DFT results

| compound | symmetry | functional | remark | volume per atom [A^3/atom] |
|---|---|---|---|---|
| HfAgZn | I4mm, tetragonal | GGA-PBEsol | - | 17.0 |
| LaCoAl | P21/c, monoclinic | GGA-PBEsol | - | 20.2 |
| TaWN2 | Pc, monoclinic | r2SCAN+SOC | - | 10.5 |
| IrSbP | P21/c, monoclinic | HSE | - | 18.3 |
| CaIr2O6 | P-31m | GGA-PBEsol | doubtful | 12.7 |
| Mn3Si4 | I4/mmm, tetragonal | r²SCAN | - | 10.9 |
| Zr3ZnO | Cmcm, orthorhombic | vdW-DF3-opt2 | - | 16.7 |
| Cs2CaZn2Se3S | Cm | HSE | - | 29.5 |
| TaNb2MoAs4 | P1 | PET-MAD-S 1.6 (machine-learned potential) | - | 17.2 |
| Sc2GaF9 | P-3m1, trigonal | DFT-LDA | - | 14.7 |
| Zr2In | C2/m, monoclinic | PET-MAD-S 1.6 (machine-learned potential) | - | 22.8 |
| Mg2PtS4 | Imma | MACE-MPA-0 (machine-learned potential) | - | 20.7 |